First-principles data

Cs2LuAgCl6 (#225), neutral Lu vacancy defect, 40 atoms per supercell by r2SCAN -> net spin magnetic moment per cell 3 μ_B, largest local magnetic moment (spin contribution) 0.383 μ_B
Bi2Sb2S3Te3, neutral Bi vacancy defect in a sheet, 20 atoms per supercell by HSE12 (remark: doubtful) -> net spin magnetic moment per cell 0.486 μ_B, largest local magnetic moment (spin contribution) 0.044 μ_B
BiIn3Se6 (#11), Sn on the In site (site 2 of 3), 1 out of 12 by BEEF-vdW (remark: doubtful) -> net spin magnetic moment per cell 0.334 μ_B, largest local magnetic moment (spin contribution) 0.063 μ_B
AuCoO2 (P63/mmc), Mn substituting for Co, 1 in 8 by PBEsol+SOC (remark: doubtful: the moment doesn't fit the electron count, so bands are partly filled on this k-mesh) -> net spin magnetic moment per cell 3.619 μ_B, largest local magnetic moment (spin contribution) 3.129 μ_B, maximum absolute site-resolved orbital moment m_orb 0.009 μ_B